Simulation summary

compound  system  functional  remark  result
aqueous Si(OH)2F-H + F⁻ reaction (Si–H scission)  3 further explicit waters, etchant at 1 mol/L, an alternative to the lowest path found, associative path  LC-ωPBE-D3(BJ)/SMD//B3LYP-D4  this method missed its lab check  effective activation Gibbs energy at 25 °C (maximum rise above the lowest preceding minimum, reactants included) 97.6 kJ/mol
aqueous cleavage of the Si-As bond of Si(OH)3-AsH2 (a cluster model of arsenic-doped silicon) by OH⁻  3 further explicit waters, etchant at 1 mol/L, associative path  r²SCAN-D4/SMD//B3LYP-D4  this method missed its lab check  effective activation Gibbs energy at 25 °C (maximum rise above the lowest preceding minimum, reactants included) 58.3 kJ/mol; decadic logarithm of the Eyring–Polanyi rate per bond in s⁻¹ at 25 °C with etchant at 1 mol dm⁻³ 2.6